PBE0-D3(BJ)/SMD//B3LYP-D4 run on HF-induced Si–N bond scission at the Si(OH)2-NH unit of the silicon nitride model ring Si(OH)2NH(SiH2NH)3 in water, with 3 extra explicit water molecules and 1 M etchant, via an associative route other than the lowest route identified (remark: this method missed its lab check; ωB97M-V's Si-N barriers are far below those from measured etch rates) finished: free energy of activation ΔG_act (25 °C, max. rise from reactants or any prior minimum) = 57.3 kJ mol⁻¹
PBE0-D3(BJ)/SMD//B3LYP-D4 run on the aqueous cleavage of the Si-O bond of SiF3-OSi(NH2)3 (a cluster model of silicon oxynitride) by HF, 3 further explicit waters, etchant at 1 mol/L, associative path (remark: this method missed its lab check) finished: activation free energy at 25 °C (largest rise from the reactants or any earlier minimum, on or off the pathway) = 42.3 kJ mol⁻¹, log₁₀(k_TST/s⁻¹) per bond (25 °C, [etchant] = 1 M) = 5.4
LC-ωPBE-D3(BJ)/SMD//B3LYP-D4 run on wet-etch step in which aqueous HF2⁻ cleaves the Ge-H bond of the Ge cluster model GeH2(GeH3)-H, with 3 extra water molecules treated explicitly, 1 mol L⁻¹ etchant, direct pathway involving no adduct (remark: this method missed its lab check; ωB97M-V's barriers for Ge and SiGe are far above those from measured etch rates) finished: free energy of activation ΔG_act (25 °C, max. rise from reactants or any prior minimum) = 138.5 kJ mol⁻¹, log₁₀(k_TST/s⁻¹) per bond (25 °C, [etchant] = 1 M) = -11.5
ωB97M-V/SMD//B3LYP-D4 run on aqueous Si(OH)2-Si + H2O reaction (Si–Si cleavage, (100)-like edge of the H-capped Si10 cage), alt. to lowest path found, direct mechanism with no adduct intermediate, pure H₂O, 3 additional explicit H₂O (remark: this method missed its lab check) finished: free energy of activation ΔG_act (25 °C, max. rise from reactants or any prior minimum) = 73.0 kJ mol⁻¹
ωB97M-V/C-PCM//B3LYP-D4 run on aqueous cleavage of the Si-O bond of Si(OH)2-O in the ring Si(OH)2O(SiH2O) (a cluster model of strained SiO2) by acid hydrolysis with H3O⁺, with 3 extra explicit water molecules and 1 M etchant, via an associative route other than the lowest route identified (remark: this method missed its lab check; probably too high, as the hydronium must stay beside the bond) finished: free energy of activation ΔG_act (25 °C, max. rise from reactants or any prior minimum) = 60.7 kJ mol⁻¹
ωB97M-V/C-PCM//B3LYP-D4 run on H2SO4-aided aqueous reaction of water with the SiO2 model cluster Si(OSiH3)F2-OSiH3 that breaks the Si–O bond, reactants plus 3 explicit H2O, preformed etchant complex conc. 1 M, associative mechanism (remark: this method missed its lab check) finished: free energy of activation ΔG_act (25 °C, max. rise from reactants or any prior minimum) = 60.8 kJ mol⁻¹, per-bond log10 TST rate (rate in s⁻¹) for 1 M preassociated etchant at T = 25 °C = 2.1
ωB97M-V/SMD//B3LYP-D4 run on Zr–N bond-breaking step in wet etching of surface-oxidized zirconium nitride by aqueous H2O2 (ZrF3-NHZr(OH)3 cluster, no O–O scission), 1 M etchant, 3 extra explicit solvent waters, competing path to the lowest found, bond from metal to incoming group forms first (remark: this method missed its lab check; the metal has fewer neighbors than in many solids, so may react far more easily than its film; the metal may hold too few waters; ωB97M-V's barriers on metals are below measured ones; forms with a further bridge, which can be much lower, were left out) finished: free energy of activation ΔG_act (25 °C, max. rise from reactants or any prior minimum) = 58.5 kJ mol⁻¹
ωB97M-V/SMD//B3LYP-D4 run on aqueous oxidation of the Si-Si bond of SiH(GeH3)2-SiH3 (a cluster model of SiGe) by HO2⁻, 3 extra explicit H2O, [etchant] = 1 M, multistep oxidation, not the lowest path found (remark: this method missed its lab check) finished: free energy of activation ΔG_act (25 °C, max. rise from reactants or any prior minimum) = 59.2 kJ mol⁻¹